First-principles data

At the DFT (PBEsol) level, a (010)-oriented Nb$_3$AsP$_2$ surface [Fdd2] (thickness t = 3.6 Å) shows a surface energy per unit area of 2.26 J m-2.
At the hybrid DFT (HSE06) level, a (010)-oriented InRh$_2$Y$_2$ surface [Immm] (thickness t = 5.8 Å) shows a calculated VBM–CBM gap of 0.00 eV.
According to vdW-DF-cx, AgPd$_{14}$Hf [P4/mmm] has a DOS within ~0.4 eV of E$_F$ of 1.158 states/eV per atom.
At the hybrid DFT (HSE06) level, substitutional indium on the germanium site (In$_{\mathrm{Ge}}$) (site 3 of 3) in Ca$_5$Ge$_3$O [Fmmm] (1 out of 12) shows a DOS within ~0.4 eV of E$_F$ of 0.378 states/eV per atom.
At the DFT (PBEsol) level, the (100) surface of Y5AuSe4 [I4/m] (4.5 Å film) (remark: doubtful) shows a DOS within ~0.2 eV of E$_F$ of 0.662 states/eV per atom.
According to PET-OMat-S (machine-learned potential), Ge substituting for Si (site 2 of 3) in YFe6Si6 [P6/mmm] (1 in 18) has an energy of substitution of 0.56 eV.
According to PBEsol+DMFT, substitutional palladium on the tellurium site (Pd$_{\mathrm{Te}}$) (4-fold site) in Ga$_2$Te$_5$ [I4/m] (1 out of 20) has a maximum long-time d-shell magnetic moment in the paramagnetic phase of 0.009 μB and a max. d-shell μ$_{inst}$ of 0.660 μB.
According to r²SCAN+SOC, GaRu$_5$Ti$_4$ [P4/mmm] has a DOS within ~0.4 eV of E$_F$ of 0.274 states/eV per atom.
According to DFT (PBEsol), a (110)-oriented SnPdRhHf surface [F$\bar{4}$3m] (thickness t = 4.6 Å) has a DOS within ~0.2 eV of E$_F$ of 0.807 states/eV per atom.
At the TASK level, Fe2NdSi2 [No. 139] shows a DOS within ~0.2 eV of E$_F$ of 0.831 states/eV per atom, a spin polarisation near the Fermi level of -28.52 % and a highest spin magnetic moment among all atomic sites of 3.027 μB.
According to PET-OMat-S (machine-learned potential), Ni$_2$Co$_2$TaZr [Imm2] has a formation energy of -0.28 eV atom⁻¹.
At the DFT (PBEsol) level, Sn6S5 [C2/m] shows a calculated VBM–CBM gap of 0.00 eV.
According to hybrid DFT (HSE06), a (100)-oriented MnCuCs$_2$Cl$_6$ surface [I4/mmm] (thickness t = 14.4 Å) has a total magnetic moment per atom of 0.40 μ_B/atom.
At the HISS level, AlMoTi$_2$ [P4/mmm] shows a DOS within ~0.4 eV of E$_F$ of 0.442 states/eV per atom.
According to DFT (LDA), TiHfSSe$_3$ [Pm] has a DOS within ~0.2 eV of E$_F$ of 0.187 states/eV per atom.
At the SCAN+rVV10 level, substitutional tungsten on the calcium site (W$_{\mathrm{Ca}}$) in CaGe$_2$O$_5$ [P$\bar{1}$] (1 out of 4) (remark: doubtful: the moment doesn't fit the electron count, so bands are partly filled on this k-mesh) shows a total spin moment per cell of 3.087 μB and a highest spin magnetic moment among all atomic sites of 2.267 μB.
According to mBEEF, Ce substituting for V in tetragonal LaVO4 [I41/amd] (1 in 6) (remark: doubtful) has a total spin moment per cell of 0.994 μB.
At the DFT (PBEsol) level, a (110)-oriented CoMo$_2$Ti$_3$ surface [P4/mmm] (thickness t = 8.7 Å) shows a surface energy per unit area of 2.39 J m-2.
At the DFT (PBEsol) level, a neutral vacant yttrium site (Va$_{\mathrm{Y}}$) in Ru$_2$YGeP [I4mm] (supercell of 25 atoms) shows a DOS within ~0.4 eV of E$_F$ of 0.452 states/eV per atom.
According to DFT (PBEsol), substitutional tantalum on the zirconium site (Ta$_{\mathrm{Zr}}$) in Bi$_2$VZr$_3$Hf$_3$ [P31m] (1 out of 9) has an energy of substitution of 1.41 eV.
According to hybrid DFT (HSE06), a (100)-oriented SnAgYTe$_3$ surface [P2$_1$/m] (thickness t = 8.5 Å) has a calculated direct gap E$_g$,dir of 1.054 eV.
At the DFT (LDA) level, a (110)-oriented NiTiHf$_2$ surface [P4/mmm] (thickness t = 11.0 Å) (remark: doubtful: it includes the strain energy of another functional's geometry) shows a surface energy per unit area of 1.94 J m-2.
At the DFT (LDA) level, a (10$\bar{1}$1) slab of Ga$_8$Pd$_6$Mg (about 12 Å thick, orientation given in the ordered crystal's axes, with indium in place of the outermost gallium) shows a DOS within ~0.2 eV of E$_F$ of 0.304 states/eV per atom.
At the hybrid DFT (HSE06) level, the (11-20) surface of PdCo2NiGe2 [P3m1] (6.0 Å film) (remark: doubtful) shows a work function of 4.64 eV.